{"formula": "ZnIr5Ti4", "sg": "P4/mmm, tetragonal", "xc": "r2SCAN meta-GGA", "average QTAIM charge of Ti [e]": 1.57, "average QTAIM charge of Ir [e]": -1.36, "average QTAIM charge of Zn [e]": 0.54}
{"formula": "TaW6Mo5", "sg": "Immm", "xc": "r2SCAN meta-GGA", "average QTAIM charge of Ta [e]": 0.71, "average QTAIM charge of W [e]": -0.17, "average QTAIM charge of Mo [e]": 0.07}
{"formula": "La2B3C2", "sg": "Cmmm, orthorhombic", "xc": "r2SCAN meta-GGA", "average QTAIM charge of La [e]": 1.54, "average QTAIM charge of B [e]": 0.70, "average QTAIM charge of C [e]": -2.59}
{"formula": "C6H15ClN2S", "sg": "P-1, triclinic", "xc": "r²SCAN+rVV10", "average QTAIM charge of C [e]": 0.22, "average QTAIM charge of H [e]": 0.13, "average QTAIM charge of N [e]": -1.21, "average QTAIM charge of S [e]": -0.10, "average QTAIM charge of Cl [e]": -0.76}
{"formula": "Sn5Ni4Mg", "sg": "C2/m, monoclinic", "xc": "r2SCAN meta-GGA", "average QTAIM charge of Mg [e]": 1.59, "average QTAIM charge of Ni [e]": -0.55, "average QTAIM charge of Sn [e]": 0.12}
{"formula": "AuPt2MgO6", "sg": "Cmmm, orthorhombic", "xc": "r2SCAN meta-GGA", "average QTAIM charge of Mg [e]": 1.77, "average QTAIM charge of Pt [e]": 1.48, "average QTAIM charge of Au [e]": 1.11, "average QTAIM charge of O [e]": -0.97}
{"formula": "Bi3Er5", "sg": "Pnma, orthorhombic", "xc": "r²SCAN+rVV10", "average QTAIM charge of Er [e]": 1.11, "average QTAIM charge of Bi [e]": -1.85}
{"formula": "HgCuTl2Br6", "sg": "C2/m, monoclinic", "xc": "r²SCAN+U+rVV10", "average QTAIM charge of Tl [e]": 0.72, "average QTAIM charge of Cu [e]": 0.79, "average QTAIM charge of Hg [e]": 0.70, "average QTAIM charge of Br [e]": -0.49}
{"formula": "Pt2NiLa3", "sg": "Pnma, orthorhombic", "xc": "r2SCAN meta-GGA", "average QTAIM charge of La [e]": 1.35, "average QTAIM charge of Ni [e]": -0.64, "average QTAIM charge of Pt [e]": -1.71}
{"formula": "In7Rh4Y3", "sg": "C2/m, monoclinic", "xc": "r2SCAN meta-GGA", "average QTAIM charge of Y [e]": 1.71, "average QTAIM charge of Rh [e]": -1.31, "average QTAIM charge of In [e]": 0.01}
{"formula": "NiKCs2F6", "sg": "I4/mmm, tetragonal", "xc": "r²SCAN+U", "average QTAIM charge of Cs [e]": 0.92, "average QTAIM charge of K [e]": 0.89, "average QTAIM charge of Ni [e]": 1.74, "average QTAIM charge of F [e]": -0.75}
{"formula": "DyLiP4O12", "sg": "C2/c, monoclinic", "xc": "r2SCAN meta-GGA", "average QTAIM charge of Li [e]": 0.91, "average QTAIM charge of Dy [e]": 2.38, "average QTAIM charge of P [e]": 3.89, "average QTAIM charge of O [e]": -1.57}
{"formula": "NbScS4", "sg": "C2/m, monoclinic", "xc": "r²SCAN+rVV10", "average QTAIM charge of Sc [e]": 1.83, "average QTAIM charge of Nb [e]": 2.07, "average QTAIM charge of S [e]": -0.97}
{"formula": "V3Nb2Si4", "sg": "P2_1/c, monoclinic", "xc": "r2SCAN meta-GGA", "average QTAIM charge of Nb [e]": 0.99, "average QTAIM charge of V [e]": 0.83, "average QTAIM charge of Si [e]": -1.12}
{"formula": "Ag2ZnF4", "sg": "Pbam", "xc": "r2SCAN meta-GGA", "average QTAIM charge of Ag [e]": 0.76, "average QTAIM charge of Zn [e]": 1.50, "average QTAIM charge of F [e]": -0.76}
{"formula": "Y5CaAs6", "sg": "C2/m, monoclinic", "xc": "r²SCAN+rVV10", "average QTAIM charge of Ca [e]": 1.42, "average QTAIM charge of Y [e]": 1.82, "average QTAIM charge of As [e]": -1.75}